{"formula": "C on Ga's site with added H near the interface of Al2O3 on GaN(0001)", "case": "3.3 Å inside GaN from interface 1, Al2O3/GaN on the (0001) Ga face", "xc": "DFT-HSE06", "remark": "one site in one model; one charge is only metastable; the passivant doesn't stay bonded at the defect; includes a wider rearrangement of the stack; involves a charge at which the stack's own anions bond to each other; this method missed its lab check", "(+5/+4) charge transition level above the VBM of GaN [eV]": -0.33}
{"formula": "C on Ga's site with added H near the interface of Si3N4 on the polar faces of GaN", "case": "0.5 Å inside GaN from interface 1, Si3N4/GaN on the (0001) Ga face", "xc": "HISS", "remark": "one site in one model; includes a wider rearrangement of the stack; the same calculation in HSE06 missed its lab check", "(+2/0) charge transition level above the VBM of GaN [eV]": 2.61, "(0/-1) charge transition level above the VBM of GaN [eV]": 3.79, "(-1/-2) charge transition level above the VBM of GaN [eV]": 4.02}
{"formula": "interstitial oxygen close to the interface between SiO2 and GaN(1-100)", "case": "defect bonded to 2 Ga and 1 Si at q = +2 and to 1 Ga and 1 Si at q = -2, located in amorphous SiO2 0.7 Å from interface 1", "xc": "DFT-HSE06", "remark": "one site in one model; this method missed its lab check", "(0/-2) charge transition level above the VBM of GaN [eV]": 3.08, "CTL (0/-2) depth below the GaN CBM [eV]": 0.13, "E(0/-2) − EV, with EV of amorphous SiO2 [eV]": 4.00, "(0/-2) charge transition level below the CBM of amorphous SiO2 [eV]": 3.47}
{"formula": "interstitial hydrogen close to the interface between Al2SiO5 and GaN(0001)", "case": "Ga-face (0001) GaN against a-Al2SiO5, interface 1, 5.0 Å into the amorphous side, neighbours 1 O (charge +1) or 1 Si (charge -1)", "xc": "DFT-r2SCAN", "remark": "one site in one model; one charge is only metastable; the same calculation in HSE06 missed its lab check", "(+1/-1) charge transition level above the VBM of GaN [eV]": 2.58}